First-principles data

B27 FeB, (001) facet, 8.0 Å film by SevenNet-0 (machine-learned potential) -> surface energy per unit area 2.39 J m⁻²
monoclinic TiMgO3 (space group No. 12), (100) facet, 12.7 Å film by rigid-ion Morse (force field) -> surface energy per unit area 0.69 J m⁻²
hexagonal Ti2ZrC (space group No. 194), (11-20) facet, 4.5 Å film by PW91 (remark: doubtful: it includes the strain energy of another functional's geometry) -> surface energy per unit area 2.29 J m⁻²
NaYBi (space group I4/mmm), (100) surface, 4.8 Å film by GGA-PBEsol -> surface energy per unit area 0.57 J m⁻²
tetragonal BaO2 (space group I4/mmm), (001) surface, 13.8 Å film by PW91 -> surface energy per unit area 0.27 J m⁻²
cubic Ag2O (space group Pn-3m), (111) surface, 8.1 Å film by r²SCAN -> surface energy per unit area 0.66 J m⁻²
monoclinic ZnMg2Si3N6 (space group No. 8), (010) facet, 4.6 Å film by r²SCAN -> surface energy per unit area 1.54 J m⁻²
tetragonal Ni2YB2C (space group No. 139), (100) facet, 5.3 Å film by r²SCAN -> surface energy per unit area 2.39 J m⁻²
awaruite (FeNi3), (111) facet, 4.1 Å film by GGA-PBE -> surface energy per unit area 1.99 J m⁻²
hexagonal LiCaAs (space group No. 189), (10-10) facet, 18.6 Å film by r²SCAN (remark: doubtful: it includes the strain energy of another functional's geometry) -> surface energy per unit area 1.00 J m⁻²
rhombohedral Bi (space group R-3m), (11-20) surface, 11.3 Å film by MACE-MPA-0 (machine-learned potential) -> surface energy per unit area 0.32 J m⁻²; vs measured: Bi (phase not stated): mean surface energy 0.55 J/m² (523 K, approximate value)
V2AlC MAX phase (space group P63/mmc), (10-10) surface, 10.1 Å film by GGA-PBE -> surface energy per unit area 3.06 J m⁻²